Calculated properties

We ran r2SCAN on Ni2PdPt2Co3 [No. 47] (+1.2% [001] uniaxial strain) and found that its reflectance at 589 nm is 69.06 %, its refractive index at 589 nm is 2.655, its extinction coefficient at 589 nm is 4.579, its refractive index at 193 nm is 1.155 and its extinction coefficient at 193 nm is 1.649.
We ran rev-vdW-DF2 on InB3N2P2 [No. 25] (-1.5% biaxial strain parallel to (010)) and found that its reflectance at 589 nm is 35.84 %, its refractive index at 589 nm is 3.190, its extinction coefficient at 589 nm is 1.527, its refractive index at 193 nm is 2.605 and its extinction coefficient at 193 nm is 0.743.
When PrRhNiSnSb [P4/nmm] is calculated with PBEsol, the reflectance at 589 nm is 49.57 %, the refractive index at 589 nm is 2.734, the extinction coefficient at 589 nm is 2.783, the refractive index at 193 nm is 1.712 and the extinction coefficient at 193 nm is 2.185.
We ran TM on Ge8S3Se4Te [No. 123] and found that its reflectance at 589 nm is 67.69 %, its refractive index at 589 nm is 5.031, its extinction coefficient at 589 nm is 5.089, its refractive index at 193 nm is 1.292 and its extinction coefficient at 193 nm is 1.634.
We ran TPSS on In2Au3Pd3 [No. 47] and found that its reflectance at 589 nm is 59.71 %, its refractive index at 589 nm is 2.425, its extinction coefficient at 589 nm is 3.514, its refractive index at 193 nm is 1.443 and its extinction coefficient at 193 nm is 1.783.
When Mn2YB6 [No. 71] is calculated with PBEsol, the reflectance at 589 nm is 53.79 %, the refractive index at 589 nm is 2.574, the extinction coefficient at 589 nm is 3.083, the refractive index at 193 nm is 1.959 and the extinction coefficient at 193 nm is 2.044.
When In2GaTe2S [P4mm] (at 1 GPa) is calculated with TM, the reflectance at 589 nm is 35.51 %, the refractive index at 589 nm is 3.014, the extinction coefficient at 589 nm is 1.607, the refractive index at 193 nm is 1.020 and the extinction coefficient at 193 nm is 2.074.
We ran r2SCAN on Fe2Si [P-62m] and found that its reflectance at 589 nm is 59.55 %, its refractive index at 589 nm is 3.086 and its refractive index at 193 nm is 2.049.
We ran rSCAN on SnGe3Te4 [No. 47] and found that its reflectance at 589 nm is 75.04 %, its refractive index at 589 nm is 3.231, its extinction coefficient at 589 nm is 5.821, its refractive index at 193 nm is 1.660 and its extinction coefficient at 193 nm is 1.459.
We ran PBEsol on elemental antimony [No. 123] and found that its reflectance at 589 nm is 95.18 % and its extinction coefficient at 589 nm is 5.744.
When ZrTaNb [P3m1] is calculated with r2SCAN, the reflectance at 589 nm is 56.34 %, the extinction coefficient at 589 nm is 3.062, the refractive index at 193 nm is 1.041 and the extinction coefficient at 193 nm is 2.764.
We ran mTASK on Zr6GeSi [P-6m2] and found that its reflectance at 589 nm is 52.52 %, its refractive index at 589 nm is 3.081, its extinction coefficient at 589 nm is 3.050, its refractive index at 193 nm is 2.145 and its extinction coefficient at 193 nm is 2.376.
When Ag3GeS4 [No. 31] (+1% [001] uniaxial strain) is calculated with PBEsol, the reflectance at 589 nm is 19.32 %, the refractive index at 589 nm is 2.517, the extinction coefficient at 589 nm is 0.330, the refractive index at 193 nm is 2.211 and the extinction coefficient at 193 nm is 1.579.
When BiIn4 [No. 164] (applied [0001]–[11-20] shear of +3.6%) is calculated with PBEsol, the reflectance at 589 nm is 86.56 %, the refractive index at 589 nm is 1.534, the extinction coefficient at 589 nm is 6.264, the refractive index at 193 nm is 0.153 and the extinction coefficient at 193 nm is 1.889.
When HgO [R3m] (on the lattice of CdO) is calculated with r2SCAN, the reflectance at 589 nm is 20.76 %, the refractive index at 589 nm is 2.264, the extinction coefficient at 589 nm is 0.880, the refractive index at 193 nm is 1.795 and the extinction coefficient at 193 nm is 0.459. When unstrained HgO (montroydite, orthorhombic, Pnma) is measured, the refractive index is 2.5 (at 589 nm, single value).
When CuAu-ordered CuInS2 [P-4m2] (+1% uniaxial strain along [110]) is calculated with r2SCAN0, the reflectance at 589 nm is 23.42 %, the refractive index at 589 nm is 2.875, the extinction coefficient at 589 nm is 0.048, the refractive index at 193 nm is 2.963 and the extinction coefficient at 193 nm is 1.328. Experimentally, unstrained CuInS2 (chalcopyrite, I-42d) has a refractive index of 2.6.
We ran MS-B86bl on Hg3MgS2Se2 [No. 160] (+2% biaxial strain parallel to (0001)) and found that its reflectance at 589 nm is 26.00 %, its refractive index at 589 nm is 2.872, its extinction coefficient at 589 nm is 0.730, its refractive index at 193 nm is 2.233 and its extinction coefficient at 193 nm is 1.505.
When LuYC3N6 [No. 8] (lattice fixed to that of YScC3N6) is calculated with HSE06+BSE, the reflectance at 589 nm is 14.41 % and the refractive index at 589 nm is 2.224.
We ran mBEEF on Mg4IrPtAl2 [P-6m2] (at 4 GPa) and found that its reflectance at 589 nm is 51.83 %, its refractive index at 589 nm is 3.193, its extinction coefficient at 589 nm is 2.989, its refractive index at 193 nm is 1.305 and its extinction coefficient at 193 nm is 1.767.
We ran r2SCAN on Sn2MgSrSe4 [No. 65] and found that its reflectance at 589 nm is 48.70 %, its refractive index at 589 nm is 3.900, its extinction coefficient at 589 nm is 2.529, its refractive index at 193 nm is 1.556 and its extinction coefficient at 193 nm is 1.834.
When Ga3In3PSb5 [No. 25] is calculated with PBEsol, the reflectance at 589 nm is 75.97 %, the refractive index at 589 nm is 2.771, the extinction coefficient at 589 nm is 5.648 and the extinction coefficient at 193 nm is 2.358.
We ran HSE06 on CsMgIrCl6 [P312] and found that its reflectance at 589 nm is 8.452 %, its refractive index at 589 nm is 1.820, its extinction coefficient at 589 nm is 0.000, its refractive index at 193 nm is 2.236 and its extinction coefficient at 193 nm is 1.032.
When HfZrLiCuSn4 [Pmm2] is calculated with PBEsol, the reflectance at 589 nm is 53.23 %, the refractive index at 589 nm is 3.561, the extinction coefficient at 589 nm is 3.107, the refractive index at 193 nm is 1.015 and the extinction coefficient at 193 nm is 2.618.
When NiPd2Fe4Mn [No. 123] (+1.2% [100] uniaxial strain) is calculated with r2SCAN, the reflectance at 589 nm is 60.19 %, the refractive index at 589 nm is 2.951, the extinction coefficient at 589 nm is 3.747, the refractive index at 193 nm is 1.104 and the extinction coefficient at 193 nm is 1.745.
When B2 RuTi [No. 221] is calculated with PBEsol, the reflectance at 589 nm is 61.45 %, the extinction coefficient at 589 nm is 3.781 and the refractive index at 193 nm is 0.846.
We ran rev-vdW-DF2 on In3GaP2Sb2 [No. 6] and found that its reflectance at 589 nm is 43.17 %, its refractive index at 589 nm is 4.466, its extinction coefficient at 589 nm is 1.248, its refractive index at 193 nm is 0.848 and its extinction coefficient at 193 nm is 2.204.
We ran r2SCAN on BiAg3Se4 [No. 121] and found that its reflectance at 589 nm is 20.37 %, its refractive index at 589 nm is 2.256, its extinction coefficient at 589 nm is 0.855, its refractive index at 193 nm is 2.213 and its extinction coefficient at 193 nm is 1.423.
When ZnFeSr2O6 [No. 225] (6 GPa) is calculated with r2SCAN, the reflectance at 589 nm is 43.19 %, the refractive index at 589 nm is 3.592, the extinction coefficient at 589 nm is 2.051, the refractive index at 193 nm is 1.248 and the extinction coefficient at 193 nm is 0.343.
We ran r2SCAN on α-CV2 (10 GPa) (remark: doubtful: two programs disagree under PBEsol) and found that its reflectance at 589 nm is 57.07 %, its refractive index at 589 nm is 3.831 and its extinction coefficient at 589 nm is 3.515.
When InB4P3N2 [No. 160] is calculated with r2SCAN+rVV10, the reflectance at 589 nm is 30.21 %, the refractive index at 589 nm is 2.009, the extinction coefficient at 589 nm is 1.568, the refractive index at 193 nm is 2.867 and the extinction coefficient at 193 nm is 1.778.
When arsenic dioxide [No. 229] is calculated with r2SCAN+D4, the reflectance at 589 nm is 54.69 %, the refractive index at 589 nm is 1.360, the extinction coefficient at 589 nm is 2.537, the refractive index at 193 nm is 2.190 and the extinction coefficient at 193 nm is 0.714.
We ran r2SCAN on V2TaGe2 [No. 127] (+2% [100] uniaxial strain) and found that its reflectance at 589 nm is 53.25 %, its refractive index at 589 nm is 3.213, its refractive index at 193 nm is 2.398 and its extinction coefficient at 193 nm is 2.523.